Simulation summary

1. NiAl6 [R-3], neutral Al vacancy, 63-atom cell: r2SCAN meta-GGA average displacement of first-nearest-neighbor atoms away from the defect site -0.042 Å, max. displacement of host atoms 0.227 Å
2. CaGa4 [P-1], Va_Ga⁰ (site 1 of 2), 25-atom cell: r2SCAN meta-GGA average displacement of first-nearest-neighbor atoms away from the defect site -0.078 Å, max. displacement of host atoms 0.148 Å
3. HfZrMnFe [F-43m], Zr_Hf⁰, 32-atom cell: DFT (PBEsol) average displacement of first-nearest-neighbor atoms away from the defect site 0.005 Å, max. displacement of host atoms 0.008 Å
4. Cu2MoO5 [C2/m], Va_O⁰ (1-fold site), 32-atom cell: r2SCAN meta-GGA average displacement of first-nearest-neighbor atoms away from the defect site -0.034 Å, max. displacement of host atoms 1.499 Å
5. ThOsSi3 [I4mm], Va_Si⁰ (5-fold site), 25-atom cell: r2SCAN meta-GGA average displacement of first-nearest-neighbor atoms away from the defect site 0.166 Å, max. displacement of host atoms 0.253 Å
6. Ti3CrAl2C2 [P3m1], Va_Ti⁰ (site 1 of 3), 32-atom cell: DFT (PBEsol) average displacement of first-nearest-neighbor atoms away from the defect site 0.018 Å, max. displacement of host atoms 0.063 Å
7. CaIrSn [P31m], Va_Ir⁰ (next to 3 Ca and 6 Sn), 27-atom cell: r2SCAN meta-GGA average displacement of first-nearest-neighbor atoms away from the defect site 0.026 Å, max. displacement of host atoms 0.177 Å
8. V4Co5Sb5 [I-4], Sb_V⁰, 28-atom cell: r2SCAN meta-GGA average displacement of first-nearest-neighbor atoms away from the defect site 0.053 Å, max. displacement of host atoms 0.105 Å
9. Zr2TaNbTe8 [P-3m1], Va_Te⁰ (site 3 of 4), 36-atom cell: r²SCAN+D3(BJ) average displacement of first-nearest-neighbor atoms away from the defect site 0.273 Å
10. In5Ga3Te4Se4 [Cm], Va_Se⁰ (site 1 of 4), 48-atom cell: r²SCAN+D3(BJ) average displacement of first-nearest-neighbor atoms away from the defect site -0.110 Å, max. displacement of host atoms 0.747 Å
11. Ge5Se2Te3 [Cm], Va_Ge⁰ (site 4 of 5), 30-atom cell: r2SCAN meta-GGA average displacement of first-nearest-neighbor atoms away from the defect site 0.015 Å, max. displacement of host atoms 0.187 Å
12. V4PS8 [F-43m], Va_V⁰, 26-atom cell: DFT (PBEsol) average displacement of first-nearest-neighbor atoms away from the defect site 0.003 Å, max. displacement of host atoms 0.172 Å
13. InGaPSb [I212121], neutral Ga-on-In antisite, 32-atom cell: r2SCAN meta-GGA average displacement of first-nearest-neighbor atoms away from the defect site -0.132 Å, max. displacement of host atoms 0.145 Å
14. Ba5Bi2O2 [P4/mmm], Va_Bi⁰ (8-fold site), 36-atom cell: r2SCAN meta-GGA average displacement of first-nearest-neighbor atoms away from the defect site -0.006 Å, max. displacement of host atoms 0.039 Å
15. In4S3Se3 [Cm], neutral In vacancy (site 3 of 4), 30-atom cell: HSE06 hybrid DFT average displacement of first-nearest-neighbor atoms away from the defect site -0.305 Å, max. displacement of host atoms 1.483 Å
16. Ba2PtInO6 [Fm-3m], Va_Ba⁰, 30-atom cell: r2SCAN meta-GGA average displacement of first-nearest-neighbor atoms away from the defect site 0.075 Å, max. displacement of host atoms 0.113 Å